Within r2SCAN+rVV10, an unsupported 5-cation-layer Hf₀.₅Zr₀.₅O₂ (211) slab cleaved from the antipolar Pbca phase (Miller indices referred to a 10.0 × 5.2 × 5.1 Å cell, alternating Hf and Zr planes, under +1.5% biaxial strain, clean surfaces) (remark: not checked against measurements; it may have no barrier to the lower form; only metastable) is found to have a mean cation Bader charge in cation layer 1 (counted from the face with the higher vacuum level) of 2.64 e, a mean cation Bader charge in cation layer 2 (counted from the face with the higher vacuum level) of 2.67 e, a mean cation Bader charge in cation layer 3 (counted from the face with the higher vacuum level) of 2.68 e, a mean cation Bader charge in cation layer 4 (counted from the face with the higher vacuum level) of 2.68 e and a mean cation Bader charge in cation layer 5 (counted from the face with the higher vacuum level) of 2.64 e.

a slab model of the monoclinic HfO₂ (011) surface (P21/c, free-standing, 8 cation layers) (each face with 3 extra O in peroxide form per 37 Å² surface cell) was studied in r2SCAN+rVV10 (remark: not checked against measurements), where its mean cation Bader charge in cation layer 1 (counted from the surface, mean of both faces) equals 2.60 e, its mean cation Bader charge in cation layer 2 (counted from the surface, mean of both faces) equals 2.63 e, its mean cation Bader charge in cation layer 3 (counted from the surface, mean of both faces) equals 2.66 e and its mean cation Bader charge in cation layer 4 (counted from the surface, mean of both faces) equals 2.65 e.